[r2SCAN+D3(BJ)] WHfS4 (P-3m1): mass density = 6.825 g cm⁻³, average nearest-neighbor distance = 2.475 angstrom, a-axis lattice constant = 3.338 angstrom, unit-cell parameter c = 24.73 angstrom, Hf-site bond length averaged over the 6 nearest neighbours = 2.506 angstrom
[DFT (PBE)] Al10 Nb1 W1 (No. 149): mass density = 4.759 g cm⁻³, average nearest-neighbor distance = 2.774 angstrom, a-axis lattice constant = 4.951 angstrom, unit-cell parameter c = 8.983 angstrom, Nb-site bond length averaged over the 12 nearest neighbours = 2.832 angstrom
[DFT-LDA] Ag1 In1 O1 (No. 123): mass density = 8.084 g cm⁻³, average nearest-neighbor distance = 2.252 angstrom, a-axis lattice constant = 3.341 angstrom, unit-cell parameter c = 4.393 angstrom, Ag-site bond length averaged over the 4 nearest neighbours = 2.362 angstrom
[DFT (r2SCAN)] Pb3 Sn1 (No. 115): mass density = 7.625 g cm⁻³, average nearest-neighbor distance = 2.956 angstrom, a-axis lattice constant = 4.845 angstrom, unit-cell parameter c = 6.866 angstrom, Pb-site bond length averaged over the 4 nearest neighbours = 2.978 angstrom
[DFT (PBEsol)] Cu3Cd3P4 (P-43m): mass density = 5.927 g cm⁻³, average nearest-neighbor distance = 2.437 angstrom, a-axis lattice constant = 5.673 angstrom, Cd-site bond length averaged over the 8 nearest neighbours = 2.753 angstrom
[DFT (PBE)] cubic double perovskite Sr2CrReO6, +1% biaxial strain in the (001) plane (remark: doubtful): mass density = 6.852 g cm⁻³, average nearest-neighbor distance = 2.133 angstrom, min. Sr–1NN distance = 2.787 angstrom, maximum first-shell Sr–neighbour separation r_max = 2.810 angstrom, lattice strain perpendicular to the (001) planes = -0.704 %
[DFT (PBE)] Yb (Fm-3m) (remark: doubtful): mass density = 8.291 g cm⁻³, average nearest-neighbor distance = 3.660 angstrom, a-axis lattice constant = 5.176 angstrom, min. NN distance for Yb = 3.660 angstrom [experiment: a = 5.46 Å (fcc, 298 K); Yb (fcc, Fm-3m): density 6.97 g/cm³ (298 K)]
[DFT (PBE)] Heusler TiCo2Mn (No. 225): mass density = 7.352 g cm⁻³, average nearest-neighbor distance = 2.530 angstrom, a-axis lattice constant = 5.842 angstrom, Mn-site bond length averaged over the 8 nearest neighbours = 2.530 angstrom
[PBE+D3(BJ)] InGa3Se4 (P3m1): mass density = 5.168 g cm⁻³, average nearest-neighbor distance = 2.513 angstrom, a-axis lattice constant = 3.829 angstrom, unit-cell parameter c = 16.19 angstrom, Se-site bond length averaged over the 3 nearest neighbours = 2.524 angstrom
[DFT (PBEsol)] AlB2-type WB2: mass density = 13.08 g cm⁻³, average nearest-neighbor distance = 1.962 angstrom, a-axis lattice constant = 3.015 angstrom, unit-cell parameter c = 3.312 angstrom, W-site bond length averaged over the 12 nearest neighbours = 2.403 angstrom [experiment: a = 3.02, c = 3.05 Å (AlB2 type); WB2 (hexagonal): density 12.75 g/cm³]
[DFT (PBEsol)] F3 Li1 Mg1 (No. 221): mass density = 2.535 g cm⁻³, average nearest-neighbor distance = 2.093 angstrom, a-axis lattice constant = 3.866 angstrom, Li-site bond length averaged over the 12 nearest neighbours = 2.734 angstrom
[PBE+D3(BJ)] WVSSe3 (P3m1): mass density = 7.386 g cm⁻³, average nearest-neighbor distance = 2.464 angstrom, a-axis lattice constant = 3.246 angstrom, unit-cell parameter c = 12.41 angstrom, V-site bond length averaged over the 6 nearest neighbours = 2.471 angstrom